r2SCAN+rVV10 predicts that the band of the bend of SiH bonded to Cl and two Si (the lower in wavenumber of 2 such; one mode per cell) at the reacting site before the step Cl* + H* → HCl(g) (with both atoms from the first of two neighbouring top atoms that aren't dimerised (SiH-Cl and GeH-H); each site atom also has an outer H) on (2×1) Si(001) with H termination everywhere else (2.4 nm² cell) (remark: not checked against measurements; this method's intensities are noisy on Si and Ge, and weak ones by twofold or more) has an infrared intensity I⊥ (per cell, field perpendicular to the surface plane) of 0.0 km/mol.